DFT results

NH3 adsorbed on bare amorphous InGaZnO4, coverage 0.86 per nm², intact / r2SCAN+rVV10 (remark: not checked against measurements; one small patch, and a learned potential made the glass) / electronic adsorption energy ΔE_ads, exothermic negative -1.65 eV
InCu2Lu2 (P4/mbm), r2SCAN-relaxed structure / r2SCAN + SOC + Boltzmann transport with a constant mean free path (remark: the same calculation in r2SCAN missed its lab check; so anisotropic that a polycrystal's value can lie far from the mean) / low-field Hall coefficient R_0 for H ∥ a at T = 295 K 1.96 ×10⁻¹⁰ m³/C / low-field ordinary Hall coefficient R_H at 295 K for B ∥ c 1.19 ×10⁻¹⁰ m³/C / orientationally averaged weak-field ordinary Hall coefficient at 295 K 1.70 ×10⁻¹⁰ m³/C
fluorite-type NiSi2, single-crystalline, (111) top surface, I ∥ [10-1], specularity parameter p = 0 at all surfaces / r2SCAN + a Boltzmann size-effect model (remark: not checked against measurements; its bulk resistivity comes from a calculation that missed its lab check) / resistivity of a 5 nm wide square wire at 295 K 43.8 μΩ·cm / resistivity of a 10 nm wide square wire at 295 K 27.4 μΩ·cm / resistivity of a 20 nm wide square wire at 295 K 19.2 μΩ·cm
electron-induced heterolytic cleavage (CF3)2C=CH2 → (CF3)2CCH⁺ + H⁻ in the gas phase, parent molecule: hexafluoroisobutene / PBE0-D3(BJ)//ωB97X-D3(BJ) (remark: not checked against measurements) / thermochemical threshold at 0 K 13.82 eV
Cu (Fm-3m), substitutional-interstitial Al-B pair (Al on the Cu site), separated by 3.17 Å, 3 host atoms adjacent to both, 6 Cu around B, 108-site supercell / RPBE on rescaled r2SCAN geometries (remark: not checked against measurements; the lone B has another site of nearly the same energy; may not be converged with the k-mesh) / pair binding energy (positive when binding is favorable) 0.003 eV
fluorine-passivated β-Ga2O3(010) with 11.6 fluorine atoms per nm², ligand transfer F* + AlCl(CH3)2 → CH3* + AlFCl(CH3), which hands CH3 to a top Ga atom (originally bonded to 3 F and 2 O; already with 1 CH3 in place of as many F), 1.37 nm² surface cell / transition-state theory on ωB97M-V//r2SCAN+rVV10 (remark: r2SCAN+rVV10 missed its lab check on barriers; a higher saddle may lie on the way; a lower path may exist; the barrier may be largely the molecule's release from another site; the surface is metastable, as it has a lower form) / log10 of the unimolecular rate constant in s⁻¹ at 150 °C, adsorbed state to transition state -11.3 / log10 of the unimolecular rate constant in s⁻¹ at 250 °C, adsorbed state to transition state -6.8 / log10 of the unimolecular rate constant in s⁻¹ at 350 °C, adsorbed state to transition state -3.8
zinc-blende BP (F-43m), Cr on B's site / r2SCAN (remark: this charge state isn't settled) / Bader charge of the Cr atom in charge state -1 0.69 e
Pca21-phase HfO2 with Zr on 25% of cation sites, the Zr dopants taking adjacent cation planes normal to the polar phase's c axis in succession, Hf24Zr8O64 simulation cell under stress-free conditions, homogeneous 180° switching through the Pbcm structure with oxygen crossing the metal-atom planes / r2SCAN+rVV10 / mean displacement of the anion sublattice relative to the cation sublattice 0.691 Å / effective charge of an anion over its travel -2.04 e